DFT results

PET-MAD-S 1.6 (machine-learned potential) run on AgCuZn₂ intermetallic (I4̄m2, tetragonal) finished: volume = 14.0 Å³ per atom
HSE06 run on Co₂NiPd₂Pt₅Cu₆ (P1, triclinic) (remark: doubtful: it includes the strain energy of another functional's geometry) finished: formation energy = -0.16 eV per atom
HSE06 run on Mg2Zn3Se4Te (R3m), neutral Te-on-Se antisite (site 4 of 4), 40-atom cell finished: theoretical widest gap near the Fermi level = 1.611 eV, theoretical gap between filled and empty levels = 1.611 eV
r2SCAN run on In₂AlAs₂Sb (010) (Cm, monoclinic), 8.6-Å-thick slab finished: electron affinity = 3.79 eV
HSE06 run on yttrium zirconium germanide YZrGe (P4/nmm, tetragonal), (100) face, 8.3-Å-thick slab finished: work function = 3.43 eV
AM05 run on W₂RuPt intermetallic (I4/mmm, tetragonal), neutral vacant Pt site (Va_Pt), 32 atoms per supercell, pure elements as reference (remark: doubtful: it includes the strain energy of another functional's geometry) finished: formation energy = 4.88 eV
SCAN+rVV10 run on palladium tin sulfide PdSnS (P2₁3, cubic), (001) face, 6.1-Å-thick slab (remark: doubtful: it includes the strain energy of another functional's geometry) finished: surface energy = 0.87 J/m²
HSE06 run on tin germanide Sn₅Ge₇ (Cm, monoclinic) finished: density of states within about 0.4 eV of the Fermi level = 0.038 states/eV per atom
TM run on ordered InAs₀.₄Sb₀.₆ (110) (C2/m, monoclinic), 7.8-Å-thick slab (remark: doubtful) finished: work function = 4.27 eV
PBEsol run on Pd₃Ag₁₃ intermetallic (Amm2, orthorhombic), Pd-site Zn (Zn_Pd) (next to 11 Ag and 1 Pd), 1 out of 6 finished: density of states within about 0.4 eV of the Fermi level = 0.275 states/eV per atom
PET-OMat-S (machine-learned potential) run on silver antimonide Ag₈Sb (I4/mmm, tetragonal), (100) face, 8.7-Å-thick slab finished: surface energy = 0.79 J/m²
PBEsol run on ScPtGaAl intermetallic, slab model of the (110) surface, thickness: approx. 12 Å, indexing: ordered cell finished: work function = 3.45 eV